First-principles data

formula & symmetry & theory & result \\
\hline
BaMg$_{2}$Ga$_{6}$ intermetallic & Immm & r2SCAN & avg. Bader charge (Ba) 1.25 e; avg. Bader charge (Mg) 1.56 e; avg. Bader charge (Ga) -0.73 e \\
Na$_{4}$SiSe$_{4}$ & Pnma & r2SCAN+rVV10 & avg. Bader charge (Na) 0.86 e; avg. Bader charge (Si) 2.21 e; avg. Bader charge (Se) -1.41 e \\
Ag$_{2}$HgZnF$_{6}$ (silver mercury zinc fluoride) & P2$_{1}$/c & r2SCAN & avg. Bader charge (Ag) 0.80 e; avg. Bader charge (Hg) 1.31 e; avg. Bader charge (Zn) 1.52 e; avg. Bader charge (F) -0.74 e \\
TiNbSi$_{2}$P$_{2}$ & P4mm & r2SCAN & avg. Bader charge (Ti) 1.46 e; avg. Bader charge (Nb) 1.30 e; avg. Bader charge (Si) -0.45 e; avg. Bader charge (P) -0.93 e \\
MnAu$_{7}$In$_{2}$Sb$_{2}$ (manganese gold indium antimonide) & I4/mmm & r2SCAN & avg. Bader charge (Mn) 1.08 e; avg. Bader charge (Au) -0.50 e; avg. Bader charge (In) 0.70 e; avg. Bader charge (Sb) 0.51 e \\
Mg2Pd5Si3 & Cmc21 & r2SCAN & avg. Bader charge (Mg) 1.64 e; avg. Bader charge (Pd) -0.89 e; avg. Bader charge (Si) 0.39 e \\
CeYC$_{2}$Br$_{2}$ & Cm & r2SCAN+rVV10 & avg. Bader charge (Ce) 1.74 e; avg. Bader charge (Y) 1.93 e; avg. Bader charge (C) -1.12 e; avg. Bader charge (Br) -0.72 e \\
Sr$_{2}$AgIrO$_{6}$ (strontium silver iridium oxide) & P$\bar{1}$ & r2SCAN & avg. Bader charge (Ag) 0.97 e; avg. Bader charge (Sr) 1.64 e; avg. Bader charge (Ir) 2.26 e; avg. Bader charge (O) -1.09 e \\
TaO(PO$_{4}$) & Cc & r2SCAN & avg. Bader charge (Ta) 3.14 e; avg. Bader charge (P) 3.92 e; avg. Bader charge (O) -1.41 e \\
Y$_{4}$RuCu$_{2}$Zn intermetallic & R$\bar{3}$m & r2SCAN & avg. Bader charge (Y) 1.50 e; avg. Bader charge (Ru) -2.14 e; avg. Bader charge (Cu) -1.27 e; avg. Bader charge (Zn) -1.33 e \\
NiInZrSe3 & Cmcm & r2SCAN & avg. Bader charge (Ni) 0.25 e; avg. Bader charge (In) 0.73 e; avg. Bader charge (Zr) 1.92 e; avg. Bader charge (Se) -0.97 e \\
Rb$_{2}$Ni$_{3}$S$_{4}$ (rubidium nickel sulfide) & P6$_{3}$/mmc & r2SCAN & avg. Bader charge (Rb) 0.82 e; avg. Bader charge (Ni) 0.48 e; avg. Bader charge (S) -0.77 e \\